Calculated properties

| Compound | Space group | Case | Theory | Result |
|---|---|---|---|---|
| Fe2Pt | No. 164 | - | PBEsol+DMFT | maximum dynamically screened moment of a d shell in the paramagnetic state 2.551 Bohr magnetons; largest instantaneous d-electron local moment 2.764 Bohr magnetons |
| Co3MnPd3Pt | No. 99 | - | PBEsol+DMFT | maximum dynamically screened moment of a d shell in the paramagnetic state 3.831 Bohr magnetons; largest instantaneous d-electron local moment 3.951 Bohr magnetons |
| AlHfN3Nb | No. 156 | - | PBEsol+DMFT | maximum dynamically screened moment of a d shell in the paramagnetic state 0.114 Bohr magnetons; largest instantaneous d-electron local moment 1.609 Bohr magnetons; quasiparticle mass enhancement 1/Z 1.095 |
| C4MoSiTi2 | No. 156 | - | PBEsol+DMFT | maximum dynamically screened moment of a d shell in the paramagnetic state 0.224 Bohr magnetons; largest instantaneous d-electron local moment 1.758 Bohr magnetons; quasiparticle mass enhancement 1/Z 1.114 |
| Ca2Co2N3 | No. 12 | at 15 GPa | PBEsol+DMFT | maximum dynamically screened moment of a d shell in the paramagnetic state 0.363 Bohr magnetons; largest instantaneous d-electron local moment 1.612 Bohr magnetons; quasiparticle mass enhancement 1/Z 1.445 |
| CsCl-type InRh | No. 221 | +0.5% uniaxial strain along [111] | PBEsol+DMFT | maximum dynamically screened moment of a d shell in the paramagnetic state 0.094 Bohr magnetons; largest instantaneous d-electron local moment 1.144 Bohr magnetons; quasiparticle mass enhancement 1/Z 1.143 |
| Ti5TaSb2 | P-4m2 | - | PBEsol+DMFT | maximum dynamically screened moment of a d shell in the paramagnetic state 0.301 Bohr magnetons; largest instantaneous d-electron local moment 1.685 Bohr magnetons; quasiparticle mass enhancement 1/Z 1.253 |
| NiPtTa | No. 12 | +2% biaxial strain in the (001) plane | PBEsol+DMFT | maximum dynamically screened moment of a d shell in the paramagnetic state 0.055 Bohr magnetons; largest instantaneous d-electron local moment 1.047 Bohr magnetons; quasiparticle mass enhancement 1/Z 1.137 |
| O8Ti3V | No. 71 | - | PBEsol+DMFT | maximum dynamically screened moment of a d shell in the paramagnetic state 0.971 Bohr magnetons; largest instantaneous d-electron local moment 1.542 Bohr magnetons |
| BeCaFeO6Sr | No. 216 | - | PBEsol+DMFT | maximum dynamically screened moment of a d shell in the paramagnetic state 2.629 Bohr magnetons; largest instantaneous d-electron local moment 2.932 Bohr magnetons |
| AuNi2Zn | No. 139 | -2.25% biaxial strain in the (001) plane, other dimensions held | PBEsol+DMFT | maximum dynamically screened moment of a d shell in the paramagnetic state 0.166 Bohr magnetons; largest instantaneous d-electron local moment 0.958 Bohr magnetons; quasiparticle mass enhancement 1/Z 1.725 |
| Al2C2N3V3 | No. 160 | -3% biaxial strain in the (10-10) plane | PBEsol+DMFT | maximum dynamically screened moment of a d shell in the paramagnetic state 0.544 Bohr magnetons; largest instantaneous d-electron local moment 1.834 Bohr magnetons; quasiparticle mass enhancement 1/Z 1.439 |
| BaFe2LaO5 | No. 123 | - | PBEsol+DMFT | maximum dynamically screened moment of a d shell in the paramagnetic state 4.239 Bohr magnetons; largest instantaneous d-electron local moment 4.301 Bohr magnetons |
| CoIn8Zr2 | No. 123 | - | PBEsol+DMFT | maximum dynamically screened moment of a d shell in the paramagnetic state 0.102 Bohr magnetons; largest instantaneous d-electron local moment 1.363 Bohr magnetons; quasiparticle mass enhancement 1/Z 1.091 |
| ordered W1.5Mo0.5Si | No. 42 | - | PBEsol+DMFT | maximum dynamically screened moment of a d shell in the paramagnetic state 0.080 Bohr magnetons; largest instantaneous d-electron local moment 1.745 Bohr magnetons; quasiparticle mass enhancement 1/Z 1.033 |
| HfN4Ru2Zr | No. 156 | - | PBEsol+DMFT | maximum dynamically screened moment of a d shell in the paramagnetic state 0.118 Bohr magnetons; largest instantaneous d-electron local moment 1.604 Bohr magnetons; quasiparticle mass enhancement 1/Z 1.120 |
| Ir2NiSn | No. 123 | - | PBEsol+DMFT | maximum dynamically screened moment of a d shell in the paramagnetic state 0.151 Bohr magnetons; largest instantaneous d-electron local moment 1.055 Bohr magnetons; quasiparticle mass enhancement 1/Z 1.185 |
| Al5Co2NiPt2 | No. 38 | +2.4% uniaxial strain along [010] | PBEsol+DMFT | maximum dynamically screened moment of a d shell in the paramagnetic state 0.284 Bohr magnetons; largest instantaneous d-electron local moment 1.358 Bohr magnetons; quasiparticle mass enhancement 1/Z 1.355 |
| Au3Co2Fe2Pt5 | No. 8 | - | PBEsol+DMFT | maximum dynamically screened moment of a d shell in the paramagnetic state 2.860 Bohr magnetons; largest instantaneous d-electron local moment 3.002 Bohr magnetons |
| Fe17La2 | No. 166 | - | PBEsol+DMFT | maximum dynamically screened moment of a d shell in the paramagnetic state 1.408 Bohr magnetons; largest instantaneous d-electron local moment 2.212 Bohr magnetons; quasiparticle mass enhancement 1/Z 2.865 |
| CsRhS2 | No. 160 | - | PBEsol+DMFT | maximum dynamically screened moment of a d shell in the paramagnetic state 0.020 Bohr magnetons; largest instantaneous d-electron local moment 1.169 Bohr magnetons |
| Mo6P4Zr | No. 187 | - | PBEsol+DMFT | maximum dynamically screened moment of a d shell in the paramagnetic state 0.153 Bohr magnetons; largest instantaneous d-electron local moment 1.763 Bohr magnetons; quasiparticle mass enhancement 1/Z 1.113 |
| LaRh2ScTe2 | No. 115 | - | PBEsol+DMFT | maximum dynamically screened moment of a d shell in the paramagnetic state 0.017 Bohr magnetons; largest instantaneous d-electron local moment 1.107 Bohr magnetons |
| YRuPO | P4/nmm | -1% biaxial strain in the (001) plane | PBEsol+DMFT | maximum dynamically screened moment of a d shell in the paramagnetic state 0.040 Bohr magnetons; largest instantaneous d-electron local moment 1.442 Bohr magnetons; quasiparticle mass enhancement 1/Z 1.094 |
| Ag2Cu4Ni | No. 160 | - | PBEsol+DMFT | maximum dynamically screened moment of a d shell in the paramagnetic state 0.291 Bohr magnetons; largest instantaneous d-electron local moment 1.008 Bohr magnetons; quasiparticle mass enhancement 1/Z 1.629 |
| LaMoO4 | No. 141 | - | PBEsol+DMFT | maximum dynamically screened moment of a d shell in the paramagnetic state 0.824 Bohr magnetons; largest instantaneous d-electron local moment 1.633 Bohr magnetons |
| Zn7CuO8 | P4/mmm | -2% biaxial strain in the (110) plane | PBEsol+DMFT | maximum dynamically screened moment of a d shell in the paramagnetic state 0.915 Bohr magnetons; largest instantaneous d-electron local moment 0.959 Bohr magnetons |
| Co3Fe2Ni2Pt | No. 25 | - | PBEsol+DMFT | maximum dynamically screened moment of a d shell in the paramagnetic state 2.444 Bohr magnetons; largest instantaneous d-electron local moment 2.717 Bohr magnetons |
| GaMgPd6 | No. 123 | - | PBEsol+DMFT | maximum dynamically screened moment of a d shell in the paramagnetic state 0.056 Bohr magnetons; largest instantaneous d-electron local moment 0.705 Bohr magnetons; quasiparticle mass enhancement 1/Z 1.071 |
| Ag2Co2Ru3 | No. 8 | - | PBEsol+DMFT | maximum dynamically screened moment of a d shell in the paramagnetic state 0.772 Bohr magnetons; largest instantaneous d-electron local moment 1.639 Bohr magnetons; quasiparticle mass enhancement 1/Z 1.735 |
| FeNi4Pt | No. 12 | - | PBEsol+DMFT | maximum dynamically screened moment of a d shell in the paramagnetic state 2.589 Bohr magnetons; largest instantaneous d-electron local moment 2.803 Bohr magnetons |
| AlCo7 | No. 225 | +1.6% biaxial strain in the (001) plane, other dimensions held | PBEsol+DMFT | maximum dynamically screened moment of a d shell in the paramagnetic state 0.839 Bohr magnetons; largest instantaneous d-electron local moment 1.679 Bohr magnetons; quasiparticle mass enhancement 1/Z 2.269 |